DFT results

When Lu₄O in #221 is calculated with MACE-MPA-0 (machine-learned potential), the shear modulus (Hill average) is 27.67 GPa, the Young's modulus (Hill average) is 72.06 GPa, the elastic constant C11 is 76.64 GPa, the elastic constant C12 is 52.83 GPa, the elastic constant C44 is 48.10 GPa and the Poisson's ratio (Hill average) is 0.302. We ran WC on Sr4Ag in Pm-3m and found that its shear modulus (Hill average) is 10.61 GPa, its elastic constant C44 is 8.30 GPa and its transverse speed of sound in a polycrystal is 1.743 km/s. We ran SevenNet-0+D3(BJ) (machine-learned potential) on AlHRbSb in #156 and found that its shear modulus (Hill average) is 11.54 GPa, its Young's modulus (Hill average) is 30.45 GPa, its elastic constant C11 is 47.56 GPa, its elastic constant C12 is 20.59 GPa, its elastic constant C13 is 20.00 GPa and its elastic constant C33 is 37.94 GPa. When double perovskite Ba₂MgO₆Te is calculated with DFT (r2SCAN), the shear modulus (Hill average) is 80.71 GPa, the Young's modulus (Hill average) is 200.0 GPa, the elastic constant C11 is 202.2 GPa, the elastic constant C12 is 90.59 GPa, the elastic constant C44 is 103.4 GPa and the Poisson's ratio (Hill average) is 0.239. When ordered VSi₀.₅Ge₀.₅ in #4 is calculated with PET-OMAD-S (machine-learned potential), the shear modulus (Hill average) is 79.81 GPa, the Young's modulus (Hill average) is 207.2 GPa, the highest zone-centre vibration of the computed cell is 439.4 cm⁻¹, the energy of mixing from VGe and VSi in the P213 structure is 6.463 meV/atom, the Poisson's ratio (Hill average) is 0.298 and the longitudinal speed of sound in a polycrystal is 6.660 km/s. We ran DFT-PBEsol on Hg4SeTe3 in P-4m2 and found that its shear modulus (Hill average) is 13.85 GPa, its Young's modulus (Hill average) is 37.61 GPa, its elastic constant C11 is 68.13 GPa, its elastic constant C12 is 26.13 GPa, its elastic constant C13 is 38.73 GPa and its elastic constant C33 is 53.39 GPa. We ran SevenNet-l3i5 (machine-learned potential) on CuRh₂Zr in #225 and found that its shear modulus (Hill average) is 34.33 GPa, its Young's modulus (Hill average) is 96.56 GPa, its elastic constant C11 is 187.8 GPa, its elastic constant C12 is 164.4 GPa, its elastic constant C44 is 67.85 GPa and its Poisson's ratio (Hill average) is 0.407. We ran PET-MAD-S 1.6 (machine-learned potential) on NbPd₂Zr₇ in #38 and found that its shear modulus (Hill average) is 33.53 GPa, its Young's modulus (Hill average) is 89.83 GPa, its highest zone-centre vibration of the computed cell is 201.7 cm⁻¹, its Poisson's ratio (Hill average) is 0.340, its longitudinal speed of sound in a polycrystal is 4.263 km/s and its transverse speed of sound in a polycrystal is 2.101 km/s. When L12 Ni3Pd in Pm-3m is calculated with MACE-MPA-0 (machine-learned potential), the shear modulus (Hill average) is 88.56 GPa, the Young's modulus (Hill average) is 230.5 GPa, the elastic constant C11 is 266.4 GPa, the elastic constant C12 is 157.0 GPa, the elastic constant C44 is 122.3 GPa and the Poisson's ratio (Hill average) is 0.301. We ran MACE-MPA-0 (machine-learned potential) on Hf₂Mg₂Ti in #139 and found that its shear modulus (Hill average) is 33.04 GPa, its Young's modulus (Hill average) is 85.03 GPa, its elastic constant C11 is 138.3 GPa, its elastic constant C12 is 17.71 GPa, its elastic constant C13 is 52.54 GPa and its elastic constant C33 is 80.55 GPa. When Br₂KTl in #123 is calculated with PET-OMAD-S (machine-learned potential), the shear modulus (Hill average) is 7.52 GPa, the Young's modulus (Hill average) is 19.88 GPa, the highest zone-centre vibration of the computed cell is 115.9 cm⁻¹, the energy of mixing from KBr and TlBr in the Fm-3m structure is -4.282 meV/atom, the Poisson's ratio (Hill average) is 0.322 and the longitudinal speed of sound in a polycrystal is 2.451 km/s. We ran PET-OMat-S (machine-learned potential) on Co₃GeIn₂ in #65 and found that its shear modulus (Hill average) is 38.44 GPa, its Young's modulus (Hill average) is 104.5 GPa, its Poisson's ratio (Hill average) is 0.359, its longitudinal speed of sound in a polycrystal is 4.361 km/s, its transverse speed of sound in a polycrystal is 2.043 km/s and its elastic Debye temperature is 281.5 K. When B₂CoLaRu in #119 is calculated with PET-OMat-S (machine-learned potential), the shear modulus (Hill average) is 66.18 GPa, the Young's modulus (Hill average) is 167.0 GPa, the elastic constant C11 is 243.1 GPa, the elastic constant C12 is 78.63 GPa, the elastic constant C13 is 59.23 GPa and the elastic constant C33 is 184.5 GPa. When BrCl₃CsNbO in #1 is calculated with PET-OMAD-S (machine-learned potential), the shear modulus (Hill average) is 6.50 GPa, the Young's modulus (Hill average) is 15.71 GPa, the Poisson's ratio (Hill average) is 0.208, the longitudinal speed of sound in a polycrystal is 2.224 km/s, the transverse speed of sound in a polycrystal is 1.350 km/s and the elastic Debye temperature is 145.4 K. We ran SevenNet-l3i5 (machine-learned potential) on La₂O₆SnSr in #148 and found that its shear modulus (Hill average) is 46.81 GPa, its Young's modulus (Hill average) is 119.6 GPa, its elastic constant C11 is 184.2 GPa, its elastic constant C12 is 78.39 GPa, its elastic constant C13 is 40.07 GPa and its elastic constant C33 is 138.8 GPa. When LuPd₂Sb₂Zr in #164 is calculated with MACE-MPA-0 (machine-learned potential), the shear modulus (Hill average) is 27.92 GPa, the Young's modulus (Hill average) is 74.93 GPa, the elastic constant C11 is 189.3 GPa, the elastic constant C12 is 103.0 GPa, the elastic constant C13 is 74.56 GPa and the elastic constant C33 is 58.26 GPa. When Hg₃SSe₂ in #9 is calculated with BEEF-vdW, the shear modulus (Hill average) is 11.76 GPa, the Young's modulus (Hill average) is 32.06 GPa, the Poisson's ratio (Hill average) is 0.364, the longitudinal speed of sound in a polycrystal is 2.764 km/s, the transverse speed of sound in a polycrystal is 1.280 km/s and the elastic Debye temperature is 137.3 K. We ran PET-OMAD-S (machine-learned potential) on ordered Mg₀.₅Zn₀.₅Se in #31 (remark: doubtful: it relaxed to a cell whose proportions differ from the given one's by over 8%) and found that its shear modulus (Hill average) is 17.18 GPa, its Young's modulus (Hill average) is 45.45 GPa, its Poisson's ratio (Hill average) is 0.323, its longitudinal speed of sound in a polycrystal is 3.744 km/s, its transverse speed of sound in a polycrystal is 1.916 km/s and its elastic Debye temperature is 228.2 K. We ran DFT (r2SCAN) on AuCuGaInSe₂Te₂ in #1 and found that its shear modulus (Hill average) is 19.54 GPa, its Young's modulus (Hill average) is 51.55 GPa, its energy of mixing from AuCuInGaTe4 and AuCuInGaSe4 in the I-4 structure is 9.061 meV/atom, its Poisson's ratio (Hill average) is 0.319, its longitudinal speed of sound in a polycrystal is 3.361 km/s and its transverse speed of sound in a polycrystal is 1.732 km/s. When AuClCs₂ in #166 is calculated with DFT-PBEsol, the shear modulus (Hill average) is 5.55 GPa, the Young's modulus (Hill average) is 14.46 GPa, the elastic constant C11 is 19.02 GPa, the elastic constant C12 is 6.85 GPa and the elastic constant C13 is 10.35 GPa. We ran DFT-PBEsol on scheelite-type AgTcO4 in I41/a and found that its shear modulus (Hill average) is 11.20 GPa, its Young's modulus (Hill average) is 31.32 GPa, its elastic constant C11 is 71.11 GPa, its elastic constant C12 is 30.18 GPa and its elastic constant C13 is 49.01 GPa. When AlNaO₄Si in #82 is calculated with PET-MAD-S 1.6 (machine-learned potential), the shear modulus (Hill average) is 36.49 GPa, the Young's modulus (Hill average) is 90.48 GPa, the elastic constant C11 is 114.1 GPa, the elastic constant C12 is 19.16 GPa, the elastic constant C13 is 42.00 GPa and the elastic constant C33 is 87.14 GPa. Experiment gives AlNaO4Si (nepheline, P63) a shear modulus of 28.2 GPa (natural mineral, Southeast Tuva) and a Young's modulus of 77.4 GPa (natural mineral, Vishnevya Mts). We ran DFT-PBEsol on GdOH in P4/nmm and found that its shear modulus (Hill average) is 90.53 GPa, its Young's modulus (Hill average) is 223.7 GPa, its elastic constant C11 is 299.4 GPa, its elastic constant C12 is 63.80 GPa, its elastic constant C13 is 80.80 GPa and its elastic constant C33 is 225.8 GPa. We ran MACE-MPA-0+D3(BJ) (machine-learned potential) on BBiCa₃O₃ in #194 and found that its shear modulus (Hill average) is 39.07 GPa, its Young's modulus (Hill average) is 94.76 GPa, its elastic constant C11 is 122.6 GPa, its elastic constant C12 is 39.90 GPa, its elastic constant C13 is 19.82 GPa and its elastic constant C33 is 97.62 GPa.